Relaxed structures from a DFT study of randomly placed V atoms on Ti sites in TiSi2 (Fddd); 11.9 per 100 lattice sites, or 36% of the Ti sites

They can include metastable forms, forms that only their symmetry keeps from distorting, and reference structures, such as a clean host or a free molecule. Many lattices were held, and may come from another functional. Learned potentials proposed many of the starting structures, and made any amorphous part.

A periodic cell (140 Si, 45 Ti and 25 V atoms), relaxed in PBEsol with the lattice free:
210
Lattice="-4.6809 -12.1178 4.2179 4.6838 4.0333 12.6399 -11.7094 8.0784 4.2095" pbc="T T T"
Si -1.15 -3.336 2.086
Ti -3.51 -2.017 2.127
Si -1.147 -0.698 2.138
Si -3.518 0.713 2.11
Si -4.659 -10.794 4.218
V -4.682 -8.099 4.221
Si -2.38 -6.777 4.243
Si -4.687 -5.374 4.235
V -7.015 -4.062 4.219
Ti -2.355 -4.031 4.204
Si -4.706 -2.74 4.244
Si -7.013 -1.344 4.249
Si -2.326 -1.304 4.229
Ti -4.681 0.009 4.224
V 0.042 0.01 4.202
Si -7.027 1.307 4.215
Si -2.319 1.341 4.201
Si -9.379 2.717 4.202
Si -4.674 2.731 4.189
Ti -7.02 4.035 4.198
Si -9.378 5.365 4.214
Ti -5.836 -10.094 6.315
Si -8.194 -8.784 6.317
Si -3.517 -8.767 6.305
Si -10.519 -7.405 6.294
Si -5.845 -7.361 6.324
Ti -8.183 -6.057 6.324
V -3.546 -6.063 6.34
Si -10.537 -4.746 6.299
Si -5.853 -4.741 6.304
Si -1.199 -4.746 6.309
Si -3.524 -3.355 6.323
Si -8.168 -3.328 6.293
Ti -10.538 -2.024 6.328
V -5.848 -2.015 6.332
Ti -1.159 -2.011 6.331
Si -12.887 -0.716 6.303
Si -8.178 -0.686 6.333
Si -3.519 -0.706 6.331
Si -10.525 0.711 6.312
Si -5.864 0.697 6.325
Si -1.134 0.725 6.282
Ti -12.892 2.013 6.317
V -8.19 2.048 6.304
Ti -3.503 2.018 6.304
V 1.17 2.023 6.296
Si -10.535 3.335 6.291
Si -5.848 3.362 6.325
Si -1.166 3.351 6.316
Si -8.171 4.74 6.307
Si -3.508 4.745 6.305
Ti -10.513 6.07 6.334
V -5.857 6.058 6.295
Si -4.685 -9.406 8.447
V -7.017 -8.085 8.422
Ti -2.364 -8.086 8.441
Si -9.361 -6.766 8.439
Si -4.707 -6.789 8.444
Si -2.356 -5.369 8.409
Si -11.713 -5.338 8.441
V -14.035 -4.058 8.439
Ti -9.373 -4.039 8.421
Ti -4.691 -4.049 8.428
Si -7.012 -2.722 8.403
Si -2.342 -2.727 8.434
Si -14.054 -1.333 8.445
Si -9.372 -1.305 8.436
Si -4.688 -1.316 8.419
Ti -11.726 0.014 8.425
Ti -7.027 0.012 8.444
Ti -2.318 0.008 8.422
Si -9.356 1.335 8.393
Si -4.681 1.35 8.426
Si 0.025 1.341 8.392
Si -11.72 2.733 8.409
Si -2.339 2.736 8.41
Si 2.312 2.725 8.402
Si -7.022 2.75 8.396
V -0.015 4.032 8.431
Ti -9.357 4.069 8.403
V -4.69 4.054 8.404
Si -2.349 5.342 8.403
Si -11.706 5.4 8.425
Si -7.012 5.376 8.412
Si -7.016 -5.387 8.454
Si -11.742 -2.736 8.456
Si 0.029 -1.311 8.457
Si -9.338 6.792 8.452
V -5.874 -6.072 10.54
Ti -1.176 -6.073 10.534
Si -8.212 -4.771 10.525
Si -3.526 -4.754 10.537
Si -12.862 -4.716 10.543
Si -5.86 -3.379 10.539
Si -15.192 -3.318 10.526
Si -1.144 -3.335 10.529
V -12.899 -2.01 10.547
Ti -8.22 -2.048 10.533
Ti -3.504 -2.026 10.539
V 1.203 -2.01 10.525
Si -10.561 -0.712 10.548
Si -5.861 -0.712 10.542
Si -12.903 0.683 10.539
Si -3.512 0.699 10.538
Ti -10.552 2.024 10.513
Ti -5.872 2.013 10.527
Ti -1.168 2.022 10.518
Si -3.534 3.343 10.496
Si 1.156 3.329 10.511
Si -8.203 3.364 10.511
Si -1.171 4.75 10.508
Si -10.526 4.763 10.528
Si -5.866 4.752 10.505
V -8.189 6.066 10.523
Ti -3.523 6.074 10.525
Si -10.524 7.405 10.515
Si -5.885 7.359 10.508
Si -8.204 8.76 10.514
Si -3.549 -7.398 10.57
Si -10.571 -3.353 10.556
Si -1.137 -0.71 10.563
Si -8.226 0.691 10.563
Si 1.163 0.679 10.565
Si -2.351 -6.777 12.65
Si -9.401 -5.381 12.608
Si -4.693 -5.398 12.622
Si 0.03 -5.353 12.641
Ti -7.042 -4.062 12.643
Ti -2.325 -4.052 12.645
V -11.727 -4.027 12.647
Si -14.045 -2.737 12.635
Si -4.684 -2.741 12.644
Si 0.04 -2.716 12.61
Si -11.721 -1.343 12.624
Si -7.054 -1.325 12.637
Si -2.314 -1.321 12.648
V -9.388 -0.02 12.641
Si -11.707 1.299 12.634
Si -7.042 1.3 12.646
Si -2.325 1.305 12.645
Si -9.372 2.696 12.629
Si -4.69 2.713 12.63
Si -0.003 2.694 12.643
Ti -11.703 4.031 12.623
Ti -7.035 4.031 12.637
Ti -2.343 4.039 12.63
Ti 2.349 4.035 12.645
Si -9.356 5.348 12.632
Si -7.03 6.757 12.638
Ti -4.688 8.065 12.641
Si -7.026 9.378 12.647
Si -9.4 -2.716 12.651
Ti -4.685 -0.013 12.654
V 0.012 -0.007 12.655
Si 2.342 1.293 12.653
Si -4.692 5.347 12.652
Si -0.009 5.375 12.669
Si -2.315 6.762 12.668
Ti -9.361 8.075 12.651
Si -1.162 -7.388 14.746
Si 1.171 -3.346 14.75
Ti -5.852 -2.009 14.742
Ti -1.153 -2.042 14.748
Si -12.896 -0.712 14.748
Si -8.199 -0.696 14.747
Si 1.162 -0.724 14.728
Si -10.526 0.714 14.722
Ti -8.197 2.037 14.745
Si -5.857 3.36 14.743
Si -3.51 4.742 14.748
V -5.864 6.043 14.748
Si -3.518 7.349 14.743
Ti -8.203 10.09 14.747
Ti -3.516 -6.062 14.76
Si -1.149 -4.755 14.769
Si -5.84 -4.735 14.777
Si -8.203 -3.326 14.754
Si -3.508 -3.343 14.765
Ti -10.548 -2.015 14.757
Si -3.494 -0.71 14.772
Si -5.864 0.701 14.771
Si -1.168 0.699 14.759
Ti -3.51 2.013 14.754
Si -1.174 3.349 14.755
Si -10.522 3.363 14.766
Si -8.205 4.757 14.759
V -1.166 6.063 14.766
Si -8.18 7.357 14.767
Si -5.861 8.746 14.772
Si -7.001 -2.715 16.845
Ti -11.7 -0.013 16.85
Si -9.342 1.323 16.848
Si -7.025 5.371 16.833
Si -9.373 6.745 16.831
Si -2.332 -5.35 16.861
V -4.664 -4.039 16.858
Si -2.334 -2.719 16.86
Si -9.338 -1.321 16.867
Si -4.675 -1.337 16.855
V -7.018 -0.006 16.852
Si -4.681 1.293 16.86
Si -7.022 2.704 16.859
V -9.353 4.039 16.854
Ti -4.675 4.023 16.854
V -7.024 8.059 16.857
Si -7.009 10.762 16.863
Ti -8.182 -2.059 18.969
Si -10.522 -0.729 18.987
Si -8.192 0.689 18.967
Ti -10.523 1.994 18.957

A periodic cell (140 Si, 45 Ti and 25 V atoms), relaxed in PBEsol with the lattice free:
210
Lattice="-11.7119 -4.0389 -0.003 2.3441 -12.1156 8.4218 -2.3414 8.0846 12.6428" pbc="T T T"
Ti -10.522 -6.088 2.101
Si -8.161 -4.757 2.13
Si -10.537 -3.353 2.109
Si -5.834 -3.365 2.084
Si -1.182 -3.374 2.125
Ti -8.181 -2.041 2.094
Ti -3.508 -2.022 2.096
Si -5.86 -0.704 2.087
Si -1.164 -0.708 2.109
Ti -9.35 -8.09 4.192
Si -6.998 -6.776 4.196
Si -2.365 -6.744 4.219
Si -9.344 -5.373 4.247
Si -4.659 -5.368 4.219
Si -0.038 -5.364 4.17
Ti -11.694 -4.053 4.24
Ti -6.994 -4.052 4.23
V -2.362 -4.052 4.205
Si -9.355 -2.728 4.218
Si -4.661 -2.74 4.214
Si -0.01 -2.736 4.22
Si -2.336 -1.352 4.231
Si -11.715 -1.315 4.216
Si -7.029 -1.316 4.21
Ti -4.688 -0.008 4.23
Si -2.339 1.314 4.228
Si -8.179 -11.431 6.301
Ti -10.551 -10.092 6.3
V -5.843 -10.096 6.295
Ti -1.192 -10.098 6.316
Si -8.175 -8.762 6.307
Si -3.547 -8.773 6.281
Si 1.184 -8.78 6.326
Si -10.511 -7.373 6.305
Si -5.835 -7.388 6.286
Si -1.198 -7.368 6.323
V -8.159 -6.069 6.32
V -3.533 -6.065 6.32
Si -5.833 -4.768 6.343
Si -1.202 -4.743 6.279
Si -8.196 -3.369 6.344
Si -3.502 -3.353 6.322
Ti -10.539 -2.019 6.325
Ti -5.843 -2.036 6.33
Si -8.204 -0.674 6.318
Si -10.562 0.72 6.348
Si -5.873 0.702 6.338
Ti -3.51 2.029 6.338
Si -10.498 -4.745 6.365
Ti -1.161 -2.025 6.353
Si -3.496 -0.708 6.364
Si -1.171 0.707 6.358
Si -1.161 3.366 6.353
Si -9.354 -14.84 8.396
Si -2.35 -13.459 8.411
Si -7.013 -13.439 8.401
Ti -9.356 -12.099 8.415
V -4.687 -12.131 8.411
Ti -0.005 -12.122 8.418
Si -6.999 -10.804 8.388
Si -2.365 -10.803 8.427
Si -9.368 -9.375 8.415
Si -4.705 -9.409 8.385
Si -0.007 -9.395 8.424
Ti -7.028 -8.058 8.419
Ti -2.379 -8.068 8.413
Si -9.365 -6.721 8.422
Si -4.706 -6.739 8.42
Si -0.013 -6.746 8.424
Si -7.03 -5.337 8.423
Si -2.387 -5.342 8.381
V -9.351 -4.024 8.442
V -4.703 -4.037 8.41
Ti -0.012 -4.008 8.413
Si -11.708 -2.697 8.436
Si -7.02 -2.74 8.425
Si -9.38 -1.329 8.428
V -11.707 0.006 8.439
Ti -7.025 -0.025 8.445
Si -9.368 1.312 8.418
Si -7.026 2.714 8.433
Si -2.324 2.71 8.441
Ti -4.679 4.03 8.421
Si -11.696 -5.333 8.459
Si -2.378 -2.692 8.459
Si -4.664 -1.335 8.459
V -2.336 0.007 8.453
Si -4.68 1.306 8.454
Si -8.189 -12.82 10.521
Si -5.848 -11.421 10.498
Si -1.177 -11.412 10.538
Ti -8.191 -10.082 10.521
Ti -3.534 -10.081 10.529
Ti 1.173 -10.092 10.527
Si -1.18 -8.751 10.526
Si -10.529 -8.728 10.548
Si -5.863 -8.749 10.524
Si 1.167 -7.353 10.53
Si -8.214 -7.345 10.541
Si -3.54 -7.347 10.52
V -5.887 -6.051 10.513
V -10.528 -6.028 10.524
Ti -1.186 -6.011 10.522
Si -8.192 -4.747 10.526
Si -3.554 -4.708 10.491
Si -10.528 -3.351 10.506
Si -5.851 -3.357 10.521
Si -1.176 -3.307 10.533
Ti -8.19 -2.016 10.516
V -3.523 -2.019 10.548
Si -10.531 -0.694 10.536
Si -5.837 -0.695 10.544
Si -1.189 -0.7 10.525
Si -12.879 0.709 10.506
Si -3.519 0.678 10.531
Ti -10.521 2.043 10.536
V -5.856 1.998 10.536
Si -3.524 3.347 10.535
Si -5.853 4.726 10.546
V -3.513 6.05 10.515
Si -8.183 0.722 10.554
Ti -1.168 2.019 10.555
Si -8.161 3.331 10.568
Ti -7.035 -12.098 12.639
Si -2.345 -9.399 12.64
V -9.357 -8.055 12.635
Ti -4.701 -8.062 12.635
Ti 0.005 -8.067 12.644
Si -2.343 -6.75 12.621
Si -7.033 -6.73 12.61
Si -9.362 -5.362 12.611
Si -4.723 -5.332 12.595
Ti -11.713 -4.033 12.627
V -7.027 -4.022 12.616
Ti -2.356 -4.033 12.627
Si -9.354 -2.703 12.627
Si -4.704 -2.729 12.619
Si 0.028 -2.715 12.605
Si -11.686 -1.312 12.641
Si -7.045 -1.315 12.633
Si -2.359 -1.316 12.622
V -9.342 0.008 12.623
Si -11.683 1.312 12.626
Si -4.705 2.744 12.636
Ti -11.69 4.024 12.648
V -7.002 4.05 12.645
Ti -2.348 4.033 12.633
Si -4.682 5.35 12.614
Si -9.344 5.372 12.635
Si -2.347 6.76 12.618
Si -9.372 -10.758 12.66
Si -4.696 -10.794 12.665
Si -7.032 -9.375 12.656
Si 0.03 -5.343 12.659
Ti -4.702 0.01 12.653
Si -7.032 1.343 12.654
Si -2.362 1.321 12.679
Si -9.32 2.701 12.681
V -10.535 -10.087 14.745
V -5.878 -10.09 14.749
Si -8.21 -8.781 14.728
Si -3.534 -8.777 14.743
Si -10.526 -7.396 14.712
Si -5.87 -7.381 14.746
Si -1.164 -7.368 14.739
Ti -3.525 -6.05 14.723
Ti -8.197 -6.046 14.744
Si -10.543 -4.739 14.741
Si -5.855 -4.73 14.73
Si -1.165 -4.739 14.736
Si -8.176 -3.311 14.707
Ti -10.522 -2.017 14.745
Ti -5.863 -1.985 14.731
Ti -1.17 -2.029 14.738
Si -12.891 -0.71 14.734
Si -8.189 -0.668 14.742
Si -3.522 -0.675 14.747
Si -10.495 0.704 14.714
V -3.556 2.019 14.742
Si -5.856 3.325 14.746
Si -3.535 -3.328 14.761
Si -5.871 0.741 14.772
Si -1.186 0.7 14.754
V -8.161 2.035 14.768
Si -9.38 -9.417 16.822
Si 0.012 -6.768 16.841
Si -4.676 -6.743 16.845
Si -7.012 -5.333 16.844
Ti -9.354 -4.025 16.836
Ti 0.002 -4.041 16.839
Si -11.711 -2.719 16.844
V -7.029 0.019 16.84
Ti -7.026 -8.075 16.866
Si -9.375 -6.755 16.871
Si -11.706 -5.358 16.872
Si -2.344 -5.359 16.857
V -4.7 -4.027 16.86
Si -7.013 -2.69 16.859
Si -2.356 -2.727 16.855
Si -9.334 -1.295 16.861
Si -4.705 -1.319 16.851
Ti -2.361 0.001 16.868
Ti -5.85 -6.053 18.948
Si -3.515 -4.739 18.93
Si -10.546 -8.75 18.953
Si -8.203 -7.347 18.962
V -10.525 -6.043 18.954
Si -8.193 -4.709 18.969
Si -1.164 -3.356 18.953
Si -5.875 -3.315 18.963

A periodic cell (140 Si, 45 Ti and 25 V atoms), relaxed in PBEsol with the lattice free:
210
Lattice="-11.7094 0.0014 -4.218 -2.3377 -12.1212 8.4285 -2.3376 8.0787 12.6396" pbc="T T T"
V -10.513 -2.022 -2.118
Si -8.205 -0.701 -2.126
Si -10.521 0.679 -2.148
Si -11.682 -5.364 0.034
Ti -9.345 -4.043 -0.001
Si -11.681 -2.724 -0.027
Si -7.003 -2.701 -0.02
Si -9.353 -1.306 -0.036
Si -4.693 -1.32 -0.011
Ti -11.694 0.006 -0.009
V -7.026 0.011 -0.029
Ti -2.334 0.005 -0.002
Si -9.355 1.308 0
Si -12.863 -7.396 2.093
V -10.522 -6.086 2.098
Si -12.844 -4.752 2.139
Si -8.2 -4.773 2.109
Si -10.542 -3.376 2.131
Si -5.84 -3.339 2.077
Ti -12.863 -2.011 2.096
Ti -8.196 -2.04 2.096
Ti -3.509 -2.004 2.089
Si -10.529 -0.68 2.099
Si -5.869 -0.68 2.065
Si -1.149 -0.707 2.102
Si -12.881 0.719 2.104
Si -8.176 0.707 2.067
Si -3.531 0.719 2.105
V -10.524 2.019 2.083
V -5.853 2.029 2.111
Si -12.878 3.337 2.098
Si -11.715 -9.428 4.182
Ti -9.359 -8.111 4.21
Si -7.034 -6.777 4.243
Si -11.692 -6.748 4.183
Si -9.382 -5.361 4.207
Si -4.681 -5.363 4.215
V -11.688 -4.051 4.233
Ti -7.038 -4.055 4.207
Ti -2.319 -4.051 4.215
Si -9.382 -2.741 4.232
Si -4.675 -2.731 4.199
Si -11.695 -1.342 4.224
Si -7.015 -1.327 4.209
Si -2.342 -1.32 4.207
Ti -9.348 -0.001 4.204
Ti -4.687 -0.001 4.204
Si -11.695 1.332 4.18
Si -7.011 1.306 4.174
Si -2.352 1.328 4.235
Si -9.376 2.724 4.177
Si -4.687 2.73 4.212
Ti -7.027 4.028 4.209
Ti -11.71 4.067 4.209
Si -8.184 -11.4 6.343
Ti -10.517 -10.084 6.327
V -5.846 -10.119 6.317
Si -12.875 -8.783 6.307
Si -3.517 -8.807 6.311
Si -10.504 -7.355 6.303
Ti -12.849 -6.058 6.323
V -8.211 -6.06 6.306
Ti -3.513 -6.081 6.335
Si -10.513 -4.75 6.328
Si -5.877 -4.763 6.309
Si -8.204 -3.362 6.347
Si -3.5 -3.35 6.32
Si -12.861 -3.341 6.307
Ti -5.86 -2.035 6.328
Si -12.87 -0.693 6.332
Si -3.511 -0.674 6.322
Si -10.522 0.72 6.311
Si -5.847 0.703 6.33
Ti -12.877 2.037 6.312
Ti -8.181 2.023 6.292
V -3.521 2.029 6.322
Si -10.523 3.35 6.331
Si -5.844 3.356 6.312
Si -12.893 4.768 6.326
Si -8.198 4.751 6.327
Si -8.163 -8.769 6.355
Si -5.878 -7.407 6.351
Ti -10.522 -2.01 6.357
Si -8.178 -0.709 6.351
Si -7.033 -10.776 8.435
Si -2.316 -10.818 8.388
Si -14.043 -9.401 8.437
Si -4.713 -9.391 8.399
Ti -11.677 -8.081 8.411
V -7.04 -8.064 8.444
Ti -2.343 -8.089 8.414
Si -14.041 -6.764 8.419
Si -4.71 -6.763 8.443
Si -9.348 -6.746 8.417
Si -7.069 -5.369 8.389
Si -2.322 -5.361 8.44
Ti -14.041 -4.039 8.439
V -9.376 -4.021 8.428
Ti -4.705 -4.044 8.426
Si -2.323 -2.726 8.43
Si -4.694 -1.311 8.432
Ti -11.682 -0.004 8.442
V -7.016 0.011 8.429
Ti -2.342 0.005 8.437
Si -14.051 1.306 8.42
Si -9.331 1.335 8.418
Si -4.685 1.316 8.407
Si -11.682 2.732 8.423
Si -7.037 2.715 8.417
Si -2.351 2.731 8.399
Ti -14.043 4.03 8.428
Ti -4.697 4.043 8.435
V -9.358 4.054 8.422
Si -11.703 5.374 8.433
Si -7.023 5.353 8.401
Si -9.382 6.736 8.409
Si -14.025 6.77 8.429
Si -9.33 -9.403 8.458
Si -11.675 -5.348 8.453
Si -11.698 -2.728 8.46
Si -7.059 -2.705 8.465
Si -14.046 -1.318 8.451
Si -9.324 -1.327 8.477
Si -2.366 5.392 8.46
Ti -3.514 -10.105 10.519
Si -10.527 -8.777 10.53
Si -5.88 -8.78 10.514
Si -12.858 -7.399 10.519
Si -8.212 -7.381 10.52
Si -3.517 -7.379 10.536
V -10.516 -6.074 10.528
Ti -5.89 -6.04 10.533
Si -12.857 -4.721 10.543
Si -8.232 -4.736 10.504
Si -3.506 -4.736 10.538
Si -10.521 -3.353 10.524
Si -5.871 -3.32 10.541
V -12.88 -2.022 10.544
Ti -3.518 -2.018 10.545
Si -5.873 -0.705 10.53
Si -12.872 0.666 10.53
Si -8.189 0.69 10.535
Ti -10.512 2.013 10.536
Ti -5.863 2.029 10.522
Si -8.191 3.329 10.523
Si -12.858 3.37 10.538
Si -3.518 3.371 10.533
Si -10.524 4.751 10.501
Ti -8.191 6.08 10.508
Si -5.832 7.399 10.532
V -8.192 -2.027 10.561
Si -10.507 -0.719 10.572
Si -3.525 0.701 10.554
Si -5.856 4.751 10.552
V -3.507 6.068 10.551
Ti -4.696 -8.078 12.643
Si -11.693 -6.752 12.617
Si -9.365 -5.356 12.641
Si -4.687 -5.357 12.644
Si -14.065 -5.335 12.636
Ti -7.04 -4.04 12.631
Si -14.067 -2.724 12.641
Si -9.357 -2.71 12.622
Si -11.706 -1.321 12.624
Si -7.02 -1.301 12.642
Ti -14.05 -0.015 12.617
V -4.7 -0.011 12.626
Si -7.021 1.318 12.632
Si -9.338 2.699 12.639
Si -4.691 2.699 12.639
V -7.016 4.043 12.62
Si -4.673 5.355 12.624
Si -7.043 -6.775 12.668
Ti -11.71 -4.027 12.654
Si -4.698 -2.691 12.671
V -9.352 -0.013 12.65
Si -11.693 1.304 12.658
Ti -12.886 -6.037 14.732
Si -10.522 -4.76 14.742
Si -15.239 -4.719 14.735
V -15.225 -2.013 14.724
V -5.859 -2.024 14.745
Si -12.891 -0.685 14.733
Si -8.19 -0.722 14.731
Si -3.539 -0.71 14.715
Si -10.535 0.688 14.736
Si -5.849 0.681 14.717
Si -5.856 3.338 14.721
Si -3.493 4.749 14.746
Si -5.864 -7.383 14.758
V -8.19 -6.056 14.762
Ti -3.515 -6.053 14.754
Si -5.862 -4.726 14.768
Si -8.179 -3.356 14.753
Si -12.91 -3.329 14.77
Si -3.529 -3.327 14.774
Ti -10.537 -2.036 14.757
Ti -8.191 2.001 14.752
Ti -3.502 2.02 14.752
V -14.059 -4.052 16.836
V -4.693 -4.036 16.845
Si -7.005 -2.746 16.846
Si -4.689 -1.351 16.839
Si -7.008 -5.349 16.864
Ti -9.352 -4.052 16.862
Si -11.721 -2.743 16.865
Si -9.352 -1.329 16.887
Ti -7.026 -0.018 16.853
Si -4.681 1.302 16.851
Si -5.831 -3.352 18.933
